Computed values

crystal  symmetry  functional  V/N [Å^3/atom]
trigonal Sn4GaBa  No. 156  r2SCAN  29